First-principles data

We ran ωB97X-D3(BJ) on gaseous WCl5(thf)⁺ (singlet, cation of: pentachloro(tetrahydrofuran)tungsten) and found that its distance from the W centre to the nearest ligand Cl atom is 2.192 angstrom, its max. central atom-ligand distance d(W-Cl) is 2.252 angstrom, its W–O interatomic distance is 2.146 angstrom, its smallest ∠(Cl–W–Cl) is 89 deg, its largest Cl–W–Cl bond angle is 169 deg and its narrowest Cl–W–O angle is 84 deg. We ran rev-vdW-DF2 on the band of the Ge-P stretch of PH2 bonded to Ge (one mode per cell) at the reacting site after the step PH3(g) → PH2* + H* (at the two atoms of one dimer (bare Ge and bare Ge)) on clean Ge(001)-(2×1) surface (cell area 2.6 nm²) (remark: the product may have lower forms) and found that its mean length of the bonds involved in the stretch is 2.367 angstrom. When the reaction Ir(hfac)(CO)2 + HI → IrI(CO)2 + Hhfac in the gas phase (Hhfac: hexafluoroacetylacetone (enol), hfac: hexafluoroacetylacetonate) is calculated with PBE0-D3(BJ)//ωB97X-D3(BJ) (remark: the same calculation in ωB97M-V missed its lab check on activation energies; a far lower saddle may exist), the H(TS) − ΣH(isolated starting reactants) at 298 K for step 2 of 2 on the singlet path is 16.7 kJ mol⁻¹. When the recoil ejection of Cl from the surface of Si$_{0.5}$Ge$_{0.5}$ (100) (2×1) dimer-reconstructed surface, one H per dimer atom, partly Cl-substituted (0.8 Cl/nm² in place of H) (momentum imparted along the outward normal to the topmost atom, Cl, held to the surface by 1 Cl-Si bond, 1.22 nm² surface cell at 0 K) is calculated with r2SCAN molecular dynamics (remark: not checked against measurements), the estimated asymptotic outward kinetic energy of Cl for an initial recoil energy of 4.978 eV is 0.15 eV and the estimated asymptotic outward kinetic energy of Cl for an initial recoil energy of 6.13 eV is 1.50 eV. We ran r2SCAN on HSE06 geometries on Zr on the La site complexed with an O-site vacancy in hexagonal La$_2$O$_3$ (charge -2, spin 3/2, on the O site with 4 La at a mean 2.39 Å, about C3v symmetry, nucleus: La with 7 O at 2.39 to 2.79 Å, 3.87 Å from the atom with the most spin, mean of 3 alike) and found that its Voronoi spin population of the atom is 0.032 electrons. We ran rev-vdW-DF2 on r2SCAN+rVV10 geometries on the reaction W-O + HF → W-F + H-O of one molecule with one W-O bond in amorphous WO3 (lowest found in a search over such bonds) (remark: the same calculation in r2SCAN+rVV10 missed its lab check on reaction energies; a learned potential made the glass; its cells are open ones, with large voids; the search is unsure in glasses with a metal; the attacked bond doesn't fully break) and found that its reaction energy ΔE referenced to the isolated molecule and the bare glass, negative if favorable is -1.23 eV. We ran DFT-r2SCAN on a Zn atom (bonded to 4 O at 1.96 to 2.05 Å) in amorphous In-Zn-O with In:Zn = 1:3 (quenched structure 6, no defects) (remark: such values missed their lab check; a learned potential made the glass) and found that its ⁶⁷Zn quadrupole coupling C_Q (eQV_zz/h) is 15.5 MHz and its electric field gradient asymmetry parameter is 0.69. We ran optB88-vdW on rev-vdW-DF2 geometries on an ordered monolayer of the phosphonic acid C4H11O3P (R-PO(OH)2 → RPO3H* + ½ H2, R = butyl) on bare NiAl(110) surface (remark: not checked against measurements; a small difference, which magnifies errors) and found that its ΔE$_{rxn}$ per additional molecule for a coverage change from 3.46 to 4.33 nm⁻² (exothermic if negative) is -3.3 eV. We ran DFT-r2SCAN on V_O near the interface of orthorhombic HfO$_2$ with its (100) face on amorphous SiO$_2$ (5.0 Å into the amorphous SiO2 from interface 1, total charge 0, reaction: Si-Si + H2O → Si-OH + H-Si) (remark: one path at one site in one model; may include a change elsewhere in the stack; the products have a lower arrangement; not checked against measurements) and found that its reverse reaction barrier is 2.54 eV. We ran PBEsol ΔSCF on HSE06 geometries on a C atom (bonded to 1 C at 1.56 Å and 3 Si at 1.90 to 1.95 Å; bonded to the added C; 1.1 Å into the 4H-SiC from the interface) at interstitial C (charge -1; spin moment 1 μB; 0.9 Å into the 4H-SiC from the interface) in a stack of SiO$_2$/4H-SiC(1$\bar{1}$00) stack (remark: atoms' shifts narrowly missed their lab check; one small model of the interface; the mean of any spin-split line; includes a wider rearrangement of the stack; atoms move off their sites) and found that its C 1s BE shift (reference: mean peak position inside defect-free 4H-SiC) is 0.29 eV. When the reaction Si$_2$H$_6$* → 2 SiH$_3$* on Co/Si-terminated CoSi(100) precovered with 3.4 CH$_2$CHCH$_2$ per nm² (surface cell area 1.17 nm²) is calculated with harmonic transition-state theory on optB88-vdW//rev-vdW-DF2 (remark: the same calculation in rev-vdW-DF2 missed its lab check on clean surfaces' barriers; the layer rearranges into a higher form than its reference, and a lower one may exist; an adsorbed state may be short-lived; it may split as it lands; only an estimate, as no saddle converged), the 200 °C forward rate constant, log10(k/s⁻¹) is 2.7, the 300 °C forward rate constant, log10(k/s⁻¹) is 4.4 and the 400 °C forward rate constant, log10(k/s⁻¹) is 5.6. When Sc on the Hf site complexed with Sc on the Hf site in monoclinic HfO$_2$ in P2$_1$/c, monoclinic (charge -1, spin 1/2, about C1 symmetry, nucleus: O with 2 Hf at 2.03 to 2.11 Å and 1 Sc at 2.06 Å, 2.81 Å from the atom with the most spin) is calculated with DFT-HSE06 (remark: this charge is never the stable one), the ¹⁷O A-tensor eigenvalue of smallest magnitude is -0.33 MHz, the ¹⁷O HFC principal value A$_{ii}$ (second largest in magnitude) is -0.64 MHz, the largest-magnitude principal value of the ¹⁷O hyperfine tensor is -20.0 MHz and the core spin-polarisation contribution to A$_{iso}$(¹⁷O) is 5.37 MHz. When a ferroelectric o-phase (Pca21) Hf$_{0.5}$Zr$_{0.5}$O$_2$ (001) layer between two grounded N-terminated VN (111) contacts (t$_{FE}$ = 8 cation layers, ordered cations, B1-VN strained to the FE lattice, abrupt monodomain model, P vs. cubic fluorite) is calculated with spin-polarized r2SCAN+rVV10 on geometries relaxed without spin (remark: the same calculation in r2SCAN+rVV10 missed its lab check; an electrode reconstructed; sensitive to spin; includes any change in the interface's bonding), the change in electron Schottky barrier height on polarization reversal (P away from minus toward the electrode) is -1.43 eV. We ran HISS on the Ga_As substitutional defect near the Al$_2$O$_3$/In$_{0.5}$Ga$_{0.5}$As(001) interface (cation-terminated In$_{0.5}$Ga$_{0.5}$As face) (0.7 Å into the In0.5Ga0.5As from interface 2, the lower cation-terminated (001) face of In0.5Ga0.5As against Al2O3, at a site bonded to 2 Ga + 2 In, Fermi level at the VBM of In0.5Ga0.5As, against α-Ga and grey As) (remark: one site in one model; includes a wider rearrangement of the stack; not converged with the cell's size; a hybrid's energy for a metal is a doubtful reference; not checked against measurements) and found that its formation energy of the 0 charge state is 1.49 eV. We ran RPBE//rev-vdW-DF2 on the step WBr5* + Si* → WBr4* + SiBr* on Si-terminated tetragonal WSi2(112) at a pre-existing Si coverage of 14.5 per nm² (lateral cell area: 1.24 nm²) (remark: it may split as it lands; the surface itself rearranges; the search may have missed a lower arrangement of the layer; only an estimate, as no saddle converged) and found that its activation barrier with respect to the separately adsorbed reactants is 1.38 eV. We ran PBE0-D3(BJ)/SMD//B3LYP-D4 on Ge–Si bond oxidation by aqueous H$_2$O$_2$/HF in the Ge(SiH$_3$)$_3$-SiH$_3$ cluster model of SiGe (multi-step oxidation pathway, 3 extra explicit waters, 1 mol L⁻¹ pre-associated etchant) (remark: this method missed its lab check; in ωB97M-V/SMD it lies below a neighboring minimum, so is no barrier from that side) and found that its first transition-state Gibbs energy referenced to infinitely separated reactants (silicon–oxygen bond formation and 2 hydrogen transfers, 25 °C) is 91.4 kJ mol⁻¹. When Mn on the Ga site complexed with P on the N site in wurtzite GaN (charge +2, spin 1, about C3v symmetry, nucleus: Ga with 4 N at 1.93 to 1.95 Å, 5.77 Å from the atom with the most spin, mean of 6 alike) is calculated with PBEsol on HSE06 geometries (remark: the isotropic part lacks core polarization), the A$_{iso}$(⁶⁹Ga) is 2.52 MHz and the dipolar hyperfine coupling T(⁶⁹Ga) (A∥ = A$_{iso}$ + 2T) is 0.35 MHz. We ran HSE06 on r2SCAN geometries on an O atom (bonded to 2 In and 1 Ga; 3.58 Å from the defect) at an O vacancy (charge +2; the missing O was bonded to 3 In; nearest metals In at 2.3 Å, In at 2.6 Å, Ga at 2.9 Å, In at 3.3 Å and Ga at 3.4 Å) in amorphous In-Ga oxide (In:Ga = 2:1) (remark: such values missed their lab check; a learned potential made the glass) and found that its ¹⁷O quadrupolar coupling constant C_Q is 5.37 MHz. When non-polar orthorhombic (Pbcn) Hf0.75Zr0.25O2 with Mg on 6.25% of the cation sites and compensating vacancies on 3.12% of the O sites (stress-free, one quasi-random Hf23Zr7Mg2O62 cell) is calculated with r2SCAN+rVV10, the average AIM (Bader) charge of Mg is 1.76 e, the average AIM (Bader) charge of Hf is 2.73 e, the average AIM (Bader) charge of Zr is 2.69 e and the average AIM (Bader) charge of O is -1.37 e. We ran DD-r2SCAN on O on N's site next to Ti on Al's site in wurtzite AlN in P63mc (in its lowest form at each charge) (remark: not checked against measurements) and found that its lowest eigenvalue of the elastic dipole tensor in charge state -1, with the Fermi level at the VBM (positive for lattice expansion) is 1.3 eV, its intermediate principal double-force moment of the defect (elastic dipole, positive = expansive), charge -1, Fermi level at the top of the valence band is 15.8 eV and its largest elastic dipole eigenvalue at charge -1, Fermi energy at the valence-band maximum (positive if the lattice expands) is 16.3 eV. We ran rev-vdW-DF2 on the band of the C-H stretch of CH bonded to two C and Mo (the higher in wavenumber of 2 such; 2 modes per cell) at the reacting site after the step aniline → NHPh* + H* (aniline dissociates at a bond to H) on adsorbate-free Mo(110) (cell area 1.1 nm²) (remark: such values missed their lab check in r2SCAN+rVV10; the product may have lower forms) and found that its intensity-weighted band center in the harmonic approximation is 3067 cm^-1. When Re_5 cluster on monolayer MoTe$_2$ (putative global minimum, unreacted with the surface) is calculated with rev-vdW-DF2 (remark: the same calculation in r2SCAN+rVV10 missed its lab check; rests on an intact structure that is metastable against reacting with the surface), the energy per metal atom referenced to the bulk phase of the metal is 3.40 eV, the E$_b$/n relative to isolated gas-phase atoms (positive = bound) is 4.68 eV and the dissociation energy into adsorbed 3-atom and 2-atom clusters is 5.41 eV. We ran DFT-r2SCAN on Cu replacing Si at an edge-type threading dislocation with an a-type Burgers vector in hexagonal SiC in P6$_3$mc, hexagonal (4H polytype, b = 1/3⟨11-20⟩, line direction [0001], slip plane (1$\bar{1}$00), lowest-energy core found, defect spacing 10.1 Å along the line) and found that its shortest bond length of Cu at the dislocation core in the -1 charge state is 2.08 angstrom, its Löwdin charge on Cu at the dislocation core in charge state -1 is 0.98 e, its Hirshfeld magnetic moment of Cu at the dislocation core in charge state -1 is 0.32 μB, its distance from the dislocation core center to the most stable site, q = -1 is 0.9 angstrom and its excess Voronoi volume of its most stable site in the clean dislocation core, for charge state -1 is 36.3 %. When Al on Zn's site next to Al on Zn's site in zinc-blende ZnS in F-43m (in its lowest form at each charge) is calculated with DFT-HSE06 (remark: the pair may not be bound; not checked against measurements), the (2+/0) transition level above the valence band is 3.03 eV, the pressure coefficient of the (+2/0) transition level relative to the valence band maximum is -17 meV/GPa and the d[E$_C$ − ε(+2/0)]/dP is 80 meV/GPa. When $\mathrm{Re_{i}}$ migration in hexagonal NbB$_2$ in P6/mmm, hexagonal is calculated with DFT-r2SCAN (remark: not checked against measurements; the ideal crystal is unstable in this method), the E$_m$ in the (001) plane is 3.19 eV, the upper bound on the 3D migration barrier is 3.66 eV, the transition-state solution energy of Re, highest saddle, vs. elemental bulk Re is 11.76 eV, the relative energy of the true interstitial configuration, referenced to the most stable configuration with the atom on a host site is 3.03 eV and the diffusion barrier between interstitial sites, excluding paths that rest on a host atom's site is 0.24 eV. When gaseous Ga(CH3)2Br is calculated with ωB97X-D3(BJ), the permanent electric dipole moment (μ) is 2.99 D. When one impact of a neutral 15 eV Ar atom on a-Si$_3$N$_4$ with F and NH after structural rearrangement (impinging normally, impact parameters 1.77 Å (H, 0.7 Å above the top) and 1.30 Å (N, at the top), slab 0 K, at the peak-force instant for the projectile) is calculated with PBEsol on r2SCAN geometries (remark: not checked against measurements; one trajectory, not a mean; a learned potential made the glass), the PE vs. resting slab + distant projectile is 7.33 eV. When the reaction Ni(dmap)2(g) + 3 SiH2I2(g) → NiSi(s) + 2 SiI3OCH(CH2N(CH3)2)(CH3)(g) + 3 H2(g) (dmap: 1-dimethylamino-2-propoxide) is calculated with optB88-vdW//rev-vdW-DF2 (remark: this method missed its lab check, putting depositions too far uphill), the ΔE$_{rxn}$ (electronic) is -3.58 eV, the reaction free energy ΔG(T = 200 °C, p$_i$ = 1 bar for each gas) is -3.98 eV, the reaction free energy ΔG(T = 300 °C, p$_i$ = 1 bar for each gas) is -4.05 eV and the reaction free energy ΔG(T = 400 °C, p$_i$ = 1 bar for each gas) is -4.13 eV. We ran r2SCAN molecular dynamics on the recoil ejection of S from the surface of monolayer of MoS2, then modified (S replaced by 2 O: 2.9 per nm²) (7.75 eV S recoil perpendicular to and away from the surface, site 2.17 Å below the outermost atom, 4 S–Mo surface bonds, cell area 1.40 nm², 0 K, one run) and found that its S kinetic energy perpendicular to the surface at 8.1 fs is 6.43 eV, its S kinetic energy perpendicular to the surface at 17.57 fs is 4.06 eV, its S kinetic energy perpendicular to the surface at 27.66 fs is 2.44 eV, its S kinetic energy perpendicular to the surface at 43.21 fs is 1.58 eV, its S kinetic energy perpendicular to the surface at 61.12 fs is 1.07 eV and its S kinetic energy perpendicular to the surface at 82.12 fs is 0.82 eV. We ran LAK on r2SCAN geometries on an O atom (bonded to 4 In; 3.19 Å from the defect) at an O vacancy with one H 3.1 Å away (charge -1; as H on metal; the missing O was bonded to 3 In; the metals nearest to the vacant site are In at 1.5 Å, In at 2.1 Å, In at 2.4 Å, Zn at 2.4 Å and In at 3.6 Å) in amorphous In-Zn oxide (In:Zn = 2:1) (remark: such values missed their lab check; a learned potential made the glass; it may ionize in a larger cell; metals trap two of the electrons, and in HSE06 such forms are almost never as stable as charge +1; includes a lasting rearrangement of the glass) and found that its ¹⁷O quadrupolar coupling constant C_Q is -1.57 MHz. We ran rev-vdW-DF2//r2SCAN+rVV10 on the reaction NiH* + F* + SiH4(g) → NiH2* + SiH3F(g) at a top Ni atom (originally bonded to 5 F) on NiF$_2$(110) facet (1.20 nm² surface cell) (remark: not checked against measurements; its electronic state is in doubt) and found that its reaction energy for uptake of the ligand is -0.29 eV. When N on the O site in cubic Y$_2$O$_3$ (total spin moment of 1 μB in the 0 charge state and 0 μB in the -1 charge state) is calculated with DFT-HSE06, the mass-weighted structural difference ΔQ = (Σ m$_i$ ΔR_i²)^½ between charge states 0 and -1 is 2.19 amu^½ Å and the largest atomic displacement between the 0 and -1 charge states is 0.12 angstrom.